Simulation summary

DFT-r2SCAN run on Ba1 C1 F1 O3 Rb1 (P6̄m2, no. 187) finished: electrons per atom (filled shells, Rb 4p) = 6.0, band centre from the valence band top (filled shells, Rb 4p) = -9.57 eV, electrons per atom (filled shells, Ba 5p) = 5.9, band centre from the valence band top (filled shells, Ba 5p) = -10.11 eV, electrons per atom (filled shells, C 2p) = 1.4, band centre from the valence band top (filled shells, C 2p) = -5.39 eV
DFT-r2SCAN run on Ir4 La2 Ni1 Sn3 (P4̄m2, no. 115) finished: electrons per atom (filled shells, Ir 5d) = 8.2, band centre from the Fermi level (filled shells, Ir 5d) = -2.58 eV, electrons per atom (filled shells, Sn 5s) = 1.3, band centre from the Fermi level (filled shells, Sn 5s) = -8.24 eV, electrons per atom (filled shells, Sn 5p) = 2.7, band centre from the Fermi level (filled shells, Sn 5p) = -3.57 eV
r2SCAN+U run on K1 Np3 O9 (P1, no. 1) finished: electrons per atom (filled shells, O 2p) = 4.5, band centre from the valence band top (filled shells, O 2p) = -2.94 eV
r2SCAN+U+rVV10 run on F5 H8 N2 V1 (Pnma, no. 62) finished: electrons per atom (filled shells, N 2p) = 4.2, band centre from the valence band top (filled shells, N 2p) = -8.68 eV, electrons per atom (filled shells, H 1s) = 0.4, band centre from the valence band top (filled shells, H 1s) = -8.73 eV, electrons per atom (filled shells, V 3d) = 2.9, band centre from the valence band top (filled shells, V 3d) = -2.26 eV